DFT results

- an isolated pair of neutral F and K atoms, lowest electronic state found: scalar-relativistic r2SCAN HOMO energy at 0.125 Å -3.80 eV, HOMO energy at 0.15 Å -4.02 eV, HOMO energy at 0.2 Å -4.30 eV, HOMO energy at 0.25 Å -4.40 eV, HOMO energy at 0.3 Å -4.43 eV, HOMO energy at 0.35 Å -4.62 eV
- isolated Cl⁰–Sn⁰ atom pair, most stable electronic state found: scalar-relativistic r2SCAN HOMO energy at 0.6 Å -3.15 eV, HOMO energy at 0.7 Å -2.68 eV, HOMO energy at 0.8 Å -2.69 eV, HOMO energy at 0.9 Å -2.73 eV, HOMO energy at 1 Å -2.80 eV, HOMO energy at 1.1 Å -2.86 eV
- isolated Sr⁰–Tl⁰ atom pair, most stable electronic state found: scalar-relativistic r2SCAN HOMO energy at 2.4 Å -3.58 eV, HOMO energy at 2.6 Å -3.35 eV, HOMO energy at 2.8 Å -3.17 eV, HOMO energy at 3 Å -3.33 eV
- isolated B⁰–Ne⁰ atom pair, most stable electronic state found: scalar-relativistic r2SCAN HOMO energy at 1.2 Å -3.45 eV, HOMO energy at 1.3 Å -3.65 eV, HOMO energy at 1.4 Å -3.79 eV, HOMO energy at 1.5 Å -3.90 eV, HOMO energy at 1.6 Å -3.99 eV, HOMO energy at 1.8 Å -4.14 eV
- an isolated pair of neutral F and Se atoms, lowest electronic state found: scalar-relativistic r2SCAN HOMO energy at 0.45 Å -5.04 eV, HOMO energy at 0.5 Å -4.47 eV, HOMO energy at 0.6 Å -4.49 eV, HOMO energy at 0.7 Å -4.30 eV, HOMO energy at 0.8 Å -3.84 eV, HOMO energy at 0.9 Å -3.76 eV
- isolated C⁰–Ar⁰ atom pair, most stable electronic state found: scalar-relativistic r2SCAN HOMO energy at 0.35 Å -4.13 eV, HOMO energy at 0.4 Å -4.13 eV, HOMO energy at 0.45 Å -4.04 eV, HOMO energy at 0.5 Å -3.92 eV, HOMO energy at 0.6 Å -3.48 eV, HOMO energy at 0.7 Å -5.30 eV
- isolated N⁰–Ti⁰ atom pair, most stable electronic state found: scalar-relativistic r2SCAN HOMO energy at 0.35 Å -2.82 eV, HOMO energy at 0.4 Å -1.52 eV, HOMO energy at 0.45 Å -2.80 eV, HOMO energy at 0.5 Å -2.78 eV, HOMO energy at 0.6 Å -2.77 eV, HOMO energy at 0.7 Å -2.75 eV
- isolated B⁰–Cu⁰ atom pair, most stable electronic state found: scalar-relativistic r2SCAN HOMO energy at 0.1 Å -6.41 eV, HOMO energy at 0.125 Å -6.39 eV, HOMO energy at 0.15 Å -6.47 eV, HOMO energy at 0.2 Å -6.40 eV, HOMO energy at 0.25 Å -6.28 eV, HOMO energy at 0.3 Å -6.30 eV
- an isolated pair of neutral Si and Ca atoms, lowest electronic state found: scalar-relativistic r2SCAN HOMO energy at 1 Å -3.30 eV, HOMO energy at 1.1 Å -3.42 eV, HOMO energy at 1.2 Å -3.53 eV, HOMO energy at 1.3 Å -3.59 eV, HOMO energy at 1.4 Å -3.58 eV, HOMO energy at 1.5 Å -3.53 eV
- an isolated pair of neutral O and Tl atoms, lowest electronic state found: scalar-relativistic r2SCAN HOMO energy at 1.1 Å -2.43 eV, HOMO energy at 1.2 Å -3.31 eV, HOMO energy at 1.3 Å -4.20 eV, HOMO energy at 1.4 Å -4.98 eV, HOMO energy at 1.5 Å -5.60 eV, HOMO energy at 1.6 Å -6.09 eV
- an isolated pair of neutral Ni and Sb atoms, lowest electronic state found: scalar-relativistic r2SCAN HOMO energy at 2.2 Å -5.16 eV
- isolated C⁰–Al⁰ atom pair, most stable electronic state found: scalar-relativistic r2SCAN HOMO energy at 0.7 Å -6.74 eV, HOMO energy at 0.8 Å -6.72 eV, HOMO energy at 0.9 Å -6.77 eV, HOMO energy at 1 Å -6.89 eV, HOMO energy at 1.1 Å -6.47 eV, HOMO energy at 1.2 Å -6.00 eV
- isolated Ar⁰–Re⁰ atom pair, most stable electronic state found: scalar-relativistic r2SCAN HOMO energy at 0.3 Å -5.84 eV, HOMO energy at 0.35 Å -5.59 eV, HOMO energy at 0.4 Å -5.29 eV, HOMO energy at 0.45 Å -5.29 eV, HOMO energy at 0.5 Å -5.45 eV, HOMO energy at 0.6 Å -5.85 eV
- single gas-phase pair of neutral Ne atoms, most stable electronic state found: scalar-relativistic r2SCAN HOMO energy at 0.1 Å -2.34 eV, HOMO energy at 0.125 Å -2.00 eV, HOMO energy at 0.15 Å -4.40 eV, HOMO energy at 0.2 Å -9.80 eV, HOMO energy at 0.25 Å -7.50 eV, HOMO energy at 0.3 Å -5.61 eV
- isolated Ga⁰–Ba⁰ atom pair, most stable electronic state found: scalar-relativistic r2SCAN HOMO energy at 2.2 Å -2.27 eV, HOMO energy at 2.4 Å -2.87 eV, HOMO energy at 2.6 Å -3.03 eV
- isolated Sn⁰–Os⁰ atom pair, most stable electronic state found: scalar-relativistic r2SCAN HOMO energy at 1.5 Å -4.58 eV, HOMO energy at 1.6 Å -4.79 eV, HOMO energy at 1.8 Å -4.70 eV, HOMO energy at 2 Å -4.75 eV, HOMO energy at 2.2 Å -4.56 eV
- isolated He⁰–Te⁰ atom pair, most stable electronic state found: scalar-relativistic r2SCAN HOMO energy at 0.8 Å -6.69 eV, HOMO energy at 0.9 Å -6.50 eV, HOMO energy at 1 Å -6.36 eV, HOMO energy at 1.1 Å -6.24 eV, HOMO energy at 1.2 Å -6.14 eV, HOMO energy at 1.3 Å -6.04 eV
- isolated Na⁰–V⁰ atom pair, most stable electronic state found: scalar-relativistic r2SCAN HOMO energy at 0.15 Å -5.38 eV, HOMO energy at 0.2 Å -4.07 eV, HOMO energy at 0.25 Å -3.58 eV, HOMO energy at 0.3 Å -3.66 eV, HOMO energy at 0.35 Å -3.72 eV, HOMO energy at 0.4 Å -4.89 eV
- isolated Rh⁰–In⁰ atom pair, most stable electronic state found: scalar-relativistic r2SCAN HOMO energy at 0.35 Å -4.57 eV, HOMO energy at 0.4 Å -5.06 eV, HOMO energy at 0.45 Å -4.39 eV, HOMO energy at 0.5 Å -5.53 eV, HOMO energy at 0.6 Å -4.75 eV, HOMO energy at 0.7 Å -5.17 eV
- an isolated pair of neutral In and Ta atoms, lowest electronic state found: scalar-relativistic r2SCAN HOMO energy at 0.9 Å -3.51 eV, HOMO energy at 1 Å -4.49 eV, HOMO energy at 1.1 Å -4.64 eV, HOMO energy at 1.2 Å -4.44 eV, HOMO energy at 1.3 Å -4.30 eV, HOMO energy at 1.4 Å -4.21 eV
- isolated Ag⁰–Cs⁰ atom pair, most stable electronic state found: scalar-relativistic r2SCAN HOMO energy at 1.4 Å -3.15 eV, HOMO energy at 1.5 Å -3.12 eV, HOMO energy at 1.6 Å -3.10 eV, HOMO energy at 1.8 Å -3.12 eV, HOMO energy at 2 Å -3.19 eV, HOMO energy at 2.2 Å -3.26 eV
- an isolated pair of neutral C and Hg atoms, lowest electronic state found: scalar-relativistic r2SCAN HOMO energy at 0.5 Å -5.06 eV, HOMO energy at 0.6 Å -5.55 eV, HOMO energy at 0.7 Å -5.23 eV, HOMO energy at 0.8 Å -5.17 eV, HOMO energy at 0.9 Å -5.19 eV, HOMO energy at 1 Å -5.27 eV
- an isolated pair of neutral Na and Hg atoms, lowest electronic state found: scalar-relativistic r2SCAN HOMO energy at 0.6 Å -6.00 eV, HOMO energy at 0.7 Å -4.73 eV, HOMO energy at 0.8 Å -4.21 eV, HOMO energy at 0.9 Å -4.25 eV, HOMO energy at 1 Å -4.17 eV, HOMO energy at 1.1 Å -3.90 eV
- isolated Ga⁰–Cs⁰ atom pair, most stable electronic state found: scalar-relativistic r2SCAN HOMO energy at 0.3 Å -2.45 eV, HOMO energy at 0.35 Å -2.60 eV, HOMO energy at 0.4 Å -1.98 eV, HOMO energy at 0.45 Å -3.12 eV, HOMO energy at 0.5 Å -3.98 eV, HOMO energy at 0.6 Å -3.13 eV